| formula | symmetry | system | theory | remark | result |
|---|---|---|---|---|---|
| baddeleyite-type HfO₂ | - | interstitial boron (Bᵢ), chemical potentials referenced to the elemental phases | HSE06 hybrid DFT | a lower state may be missing; not checked against measurements | defect formation energy ΔHD,q (q = -3, EF = EV) 19.21 eV |
| Ga₃AlP₄ | P4̄3m | interstitial manganese (Mnᵢ), chemically ordered alloy, growth conditions giving the lowest formation energy, Δμ(Mn) = -0.48 eV with respect to elemental Mn | r2SCAN with HSE06 band edges | a lower state may be missing; not checked against measurements | defect formation energy ΔHD,q (q = +2, EF = EV) 0.04 eV; defect formation energy ΔHD,q (q = +1, EF = EV) 1.23 eV; defect formation energy ΔHD,q (q = 0, EF = EV) 2.99 eV; defect formation energy at mid-gap 2.33 eV |
| InAlP2 | P-4m2 | Ag on Al's site, in the growth that favours it most, with chemical potentials relative to the elements of 0 eV for Ag and -1.42 eV for Al | r2SCAN with HSE06 band edges | not checked against measurements | defect formation energy ΔHD,q (q = +2, EF = EV) 2.34 eV; defect formation energy ΔHD,q (q = 0, EF = EV) 2.06 eV; defect formation energy ΔHD,q (q = -2, EF = EV) 3.79 eV |
| ZrSiO4 | I41/amd | Na on Zr's site, in the growth that favours it most, with chemical potentials relative to the elements of -2.66 eV for Na and -9.25 eV for Zr | r2SCAN with HSE06 band edges | an unsure finite-size correction; not checked against measurements | defect formation energy ΔHD,q (q = -3, EF = EV) 11.50 eV; defect formation energy at mid-gap 1.83 eV |
| Ga₇AlAs₈ | F4̄3m | substitutional vanadium impurity at the aluminum site, chemically ordered alloy, growth conditions giving the lowest formation energy, Δμ(V) = -0.57 eV, Δμ(Al) = -0.49 eV with respect to elemental V and Al | r2SCAN with HSE06 band edges | not converged with the cell's size; not checked against measurements | defect formation energy ΔHD,q (q = +1, EF = EV) 1.31 eV |
| Zn₄SeS₃ | P4̄3m | interstitial carbon (Cᵢ), chemically ordered alloy, growth conditions giving the lowest formation energy, Δμ(C) = 0 eV with respect to elemental C | r2SCAN with HSE06 band edges | a lower state may be missing; not checked against measurements | defect formation energy ΔHD,q (q = +2, EF = EV) 3.46 eV; defect formation energy ΔHD,q (q = +1, EF = EV) 3.85 eV; defect formation energy ΔHD,q (q = 0, EF = EV) 5.00 eV; defect formation energy ΔHD,q (q = -1, EF = EV) 7.31 eV; defect formation energy ΔHD,q (q = -2, EF = EV) 10.54 eV; defect formation energy at mid-gap 5.00 eV |
| Bi3SbTe6 | R-3m | I on Te's site, an ordered alloy, on the 3a site with 6 Bi neighbours at a mean 3.26 Å, in the growth that favours it most, with chemical potentials relative to the elements of -1.06 eV for I and -0.22 eV for Te | r2SCAN+rVV10 with HSE06 band edges | not checked against measurements | defect formation energy ΔHD,q (q = +1, EF = EV) 0.40 eV; defect formation energy at mid-gap 0.75 eV |
| tetragonal BaTiO₃ | P4mm | substitutional niobium impurity at the barium site (NbBa), optimal growth conditions for doping, Nb at -0.14 eV and Ba at -2.29 eV on a chemical-potential scale where the pure elements are 0 | r2SCAN with HSE06 band edges | the perfect host is probably unstable at 0 K; not checked against measurements | defect formation energy ΔHD,q (q = +3, EF = EV) -6.59 eV; defect formation energy at mid-gap -1.63 eV |
| c-BN | - | interstitial potassium (Kᵢ), at the chemical-potential limit giving the lowest formation energy, Δμ(K) = 0 eV (elemental reference) | r2SCAN with HSE06 band edges | a lower state may be missing; not converged with the cell's size; not checked against measurements | defect formation energy ΔHD,q (q = +1, EF = EV) 20.18 eV; defect formation energy at mid-gap 23.07 eV |
| MgZnSe₂ | P4̄m2 | interstitial potassium (Kᵢ), chemically ordered alloy, growth conditions giving the lowest formation energy, Δμ(K) = -1.44 eV with respect to elemental K | r2SCAN+rVV10 with HSE06 band edges | a lower state may be missing; not checked against measurements | defect formation energy ΔHD,q (q = +1, EF = EV) 0.71 eV; defect formation energy ΔHD,q (q = 0, EF = EV) 3.28 eV; defect formation energy at mid-gap 2.18 eV |
| cubic SrTiO₃ | Pm3̄m | substitutional palladium impurity at the strontium site (PdSr), chemical potentials referenced to the elemental phases | HSE06 hybrid DFT | a hybrid suits this metal reservoir poorly; not checked against measurements | defect formation energy ΔHD,q (q = -2, EF = EV) 12.57 eV |
| zinc blende GaP | - | interstitial palladium (Pdᵢ), at the chemical-potential limit giving the lowest formation energy, Δμ(Pd) = -0.68 eV (elemental reference) | r2SCAN with HSE06 band edges | a lower state may be missing; not checked against measurements | defect formation energy ΔHD,q (q = 0, EF = EV) 2.09 eV; defect formation energy at mid-gap 2.09 eV |
| HfZrO₄ | P2₁ | substitutional tantalum impurity at the hafnium site (TaHf), chemically ordered alloy, growth conditions giving the lowest formation energy, Δμ(Ta) = -0.09 eV, Δμ(Hf) = -2.83 eV with respect to elemental Ta and Hf | r2SCAN with HSE06 band edges | an unsure finite-size correction; not checked against measurements | defect formation energy ΔHD,q (q = -5, EF = EV) 26.13 eV |
| Al7BN8 | Cm | Nb on Al's site, an ordered alloy, on the 4b site with 4 N neighbours at a mean 1.90 Å, in the growth that favours it most, with chemical potentials relative to the elements of -0.81 eV for Nb and -1.41 eV for Al | r2SCAN with HSE06 band edges | the host itself is unstable; the chemical potentials are unsure; an unsure finite-size correction; not checked against measurements | defect formation energy ΔHD,q (q = -4, EF = EV) 22.71 eV |
| Si₂CN₄ | Aea2 | substitutional cadmium impurity at the silicon site (CdSi), growth conditions Δμ_Cd = -0.08 eV and Δμ_Si = -2.98 eV, measured from the elemental solids or gases | r2SCAN with HSE06 band edges + a polaron self-interaction correction | the host itself is unstable; the chemical potentials are unsure; not converged with the cell's size; not checked against measurements | defect formation energy ΔHD,q (q = -1, EF = EV) 5.73 eV |
| Mg₃CdTe₄ | P4̄3m | substitutional zirconium impurity at the magnesium site (ZrMg), chemically ordered alloy, growth conditions giving the lowest formation energy, Δμ(Zr) = -1.17 eV, Δμ(Mg) = -1.02 eV with respect to elemental Zr and Mg | r2SCAN+rVV10 with HSE06 band edges | not checked against measurements | defect formation energy ΔHD,q (q = +2, EF = EV) -0.96 eV; defect formation energy ΔHD,q (q = +1, EF = EV) 0.22 eV; defect formation energy ΔHD,q (q = 0, EF = EV) 2.17 eV; defect formation energy ΔHD,q (q = -1, EF = EV) 4.98 eV; defect formation energy ΔHD,q (q = -2, EF = EV) 8.10 eV; defect formation energy at mid-gap 1.59 eV |
| Ge4SeS3 | P-1 | interstitial As, an ordered alloy, in the growth that favours it most, with chemical potentials relative to the elements of -0.16 eV for As | r2SCAN+rVV10 with HSE06 band edges | a lower state may be missing; not checked against measurements | defect formation energy ΔHD,q (q = +3, EF = EV) 1.21 eV; defect formation energy ΔHD,q (q = +2, EF = EV) 1.58 eV; defect formation energy ΔHD,q (q = 0, EF = EV) 2.16 eV; defect formation energy ΔHD,q (q = -1, EF = EV) 2.47 eV; defect formation energy ΔHD,q (q = -3, EF = EV) 6.37 eV; defect formation energy at mid-gap 1.67 eV |
| InAl₃As₄ | P4̄3m | substitutional nickel impurity at the indium site (NiIn), chemically ordered alloy, growth conditions giving the lowest formation energy, Δμ(Ni) = -0.36 eV, Δμ(In) = -0.55 eV with respect to elemental Ni and In | r2SCAN with HSE06 band edges | not checked against measurements | defect formation energy ΔHD,q (q = +2, EF = EV) 2.05 eV; defect formation energy ΔHD,q (q = 0, EF = EV) 1.64 eV; defect formation energy ΔHD,q (q = -1, EF = EV) 2.47 eV; defect formation energy ΔHD,q (q = -2, EF = EV) 4.21 eV; defect formation energy at mid-gap 1.39 eV |
| luzonite Ga3AlAs4 | P-43m | C on Ga's site, an ordered alloy, in the growth that favours it most, with chemical potentials relative to the elements of 0 eV for C and -0.9 eV for Ga | r2SCAN with HSE06 band edges | not checked against measurements | defect formation energy ΔHD,q (q = +1, EF = EV) 3.24 eV; defect formation energy ΔHD,q (q = 0, EF = EV) 4.30 eV; defect formation energy ΔHD,q (q = -1, EF = EV) 5.67 eV; defect formation energy at mid-gap 4.08 eV |
| tetragonal PbTiO₃ | P4mm | substitutional nickel impurity at the titanium site (NiTi), optimal growth conditions for doping, Ni at -1.31 eV and Ti at -8.05 eV on a chemical-potential scale where the pure elements are 0 | r2SCAN with HSE06 band edges | a lower state may be missing; not checked against measurements | defect formation energy ΔHD,q (q = -3, EF = EV) 6.25 eV; defect formation energy ΔHD,q (q = -4, EF = EV) 9.25 eV |
| alpha-As2Te3 | C2/m | Nb on As's site, on the 4i site with 6 Te neighbours at a mean 2.87 Å, in the growth that favours it most, with chemical potentials relative to the elements of -1.89 eV for Nb and -0.01 eV for As | r2SCAN+rVV10 with HSE06 band edges | the defect may not keep this charge in a larger cell; not checked against measurements | defect formation energy ΔHD,q (q = -3, EF = EV) 3.51 eV; defect formation energy ΔHD,q (q = -4, EF = EV) 4.45 eV |
| GaAl₃P₄ | P4̄3m | substitutional tin impurity at the gallium site (SnGa), chemically ordered alloy, growth conditions giving the lowest formation energy, Δμ(Sn) = 0 eV, Δμ(Ga) = -0.94 eV with respect to elemental Sn and Ga | r2SCAN with HSE06 band edges + a hydrogenic model with r2SCAN's band mass | not converged with the cell's size; not checked against measurements | defect formation energy ΔHD,q (q = 0, EF = EV) 1.06 eV |
| stibnite Sb2S3 | Pnma | P on Sb's site, on the 4c site with 6 S neighbours at a mean 2.84 Å, in the growth that favours it most, with chemical potentials relative to the elements of 0 eV for P and -0.14 eV for Sb | r2SCAN+rVV10 with HSE06 band edges | not checked against measurements | defect formation energy ΔHD,q (q = +1, EF = EV) 0.17 eV; defect formation energy ΔHD,q (q = -1, EF = EV) 2.27 eV |
| zinc blende ZnS | - | substitutional oxygen impurity at the sulfur site (OS), optimal growth conditions for doping, O at -3.28 eV and S at -1.97 eV on a chemical-potential scale where the pure elements are 0 | r2SCAN with HSE06 band edges | not checked against measurements | defect formation energy ΔHD,q (q = 0, EF = EV) 0.73 eV; defect formation energy ΔHD,q (q = -1, EF = EV) 4.23 eV; defect formation energy at mid-gap 0.73 eV |
| monoclinic As₂Se₃ | - | substitutional scandium impurity at the arsenic site (ScAs), at the 4e position coordinated by 3 Se atoms, mean bond length 2.42 Å, optimal growth conditions for incorporation, with Sc and As chemical potentials of -4.61 and 0 eV referenced to the pure elements | r2SCAN+rVV10 with HSE06 band edges | not checked against measurements | defect formation energy ΔHD,q (q = +2, EF = EV) 0.94 eV; defect formation energy ΔHD,q (q = +1, EF = EV) 1.17 eV; defect formation energy ΔHD,q (q = 0, EF = EV) 1.30 eV; defect formation energy ΔHD,q (q = -1, EF = EV) 3.02 eV; defect formation energy at mid-gap 1.30 eV |
| WO3 | P21/c | Be on W's site, in the growth that favours it most, with chemical potentials relative to the elements of -4.85 eV for Be and -5.96 eV for W | r2SCAN with HSE06 band edges | not checked against measurements | defect formation energy ΔHD,q (q = +2, EF = EV) 3.02 eV; defect formation energy ΔHD,q (q = +1, EF = EV) 3.43 eV; defect formation energy ΔHD,q (q = -1, EF = EV) 7.12 eV; defect formation energy ΔHD,q (q = -2, EF = EV) 9.96 eV; defect formation energy ΔHD,q (q = -3, EF = EV) 11.66 eV; defect formation energy ΔHD,q (q = -4, EF = EV) 12.65 eV |
| MgZn₇Se₈ | F4̄3m | interstitial ruthenium (Ruᵢ), chemically ordered alloy, growth conditions giving the lowest formation energy, Δμ(Ru) = 0 eV with respect to elemental Ru | r2SCAN with HSE06 band edges | a lower state may be missing; not checked against measurements | defect formation energy ΔHD,q (q = +2, EF = EV) 1.01 eV; defect formation energy ΔHD,q (q = +1, EF = EV) 2.00 eV; defect formation energy ΔHD,q (q = 0, EF = EV) 3.62 eV; defect formation energy ΔHD,q (q = -1, EF = EV) 6.46 eV; defect formation energy ΔHD,q (q = -2, EF = EV) 9.21 eV; defect formation energy at mid-gap 3.25 eV |
| MgAl₂O₄ spinel | Fd3̄m | substitutional tin impurity at the magnesium site (SnMg), optimal growth conditions for doping, Sn at 0 eV and Mg at -3.44 eV on a chemical-potential scale where the pure elements are 0 | r2SCAN with HSE06 band edges | not checked against measurements | defect formation energy ΔHD,q (q = +2, EF = EV) -5.43 eV; defect formation energy ΔHD,q (q = +1, EF = EV) -1.38 eV; defect formation energy ΔHD,q (q = 0, EF = EV) 3.23 eV; defect formation energy at mid-gap 1.75 eV |
| tetragonal GeO₂ | - | interstitial iron (Feᵢ), at the chemical-potential limit giving the lowest formation energy, Δμ(Fe) = -0.22 eV (elemental reference) | r2SCAN with HSE06 band edges | a lower state may be missing; an unsure finite-size correction; not checked against measurements | defect formation energy ΔHD,q (q = +4, EF = EV) -3.09 eV; defect formation energy ΔHD,q (q = +3, EF = EV) -3.01 eV |
| zinc blende AlSb | - | substitutional iridium impurity at the aluminum site (IrAl), optimal growth conditions for doping, Ir at -1.59 eV and Al at -0.48 eV on a chemical-potential scale where the pure elements are 0 | r2SCAN+rVV10 with HSE06 band edges | not checked against measurements | defect formation energy ΔHD,q (q = +2, EF = EV) 2.90 eV; defect formation energy ΔHD,q (q = +1, EF = EV) 3.07 eV; defect formation energy ΔHD,q (q = 0, EF = EV) 3.71 eV; defect formation energy ΔHD,q (q = -1, EF = EV) 4.75 eV; defect formation energy ΔHD,q (q = -2, EF = EV) 6.21 eV; defect formation energy ΔHD,q (q = -3, EF = EV) 8.44 eV |
| rhombohedral LiNbO₃ | R3c | interstitial silver (Agᵢ), at the chemical-potential limit giving the lowest formation energy, Δμ(Ag) = 0 eV (elemental reference) | r2SCAN with HSE06 band edges | a lower state may be missing; an unsure finite-size correction; the guest may have taken a host atom's site; not checked against measurements | defect formation energy ΔHD,q (q = +5, EF = EV) -6.84 eV; defect formation energy ΔHD,q (q = +4, EF = EV) -5.75 eV |
| MgZn3Se4 | P-43m | interstitial Cu, an ordered alloy, in the growth that favours it most, with chemical potentials relative to the elements of 0 eV for Cu | r2SCAN with HSE06 band edges | a lower state may be missing; not checked against measurements | defect formation energy ΔHD,q (q = +1, EF = EV) -0.18 eV; defect formation energy at mid-gap 1.14 eV |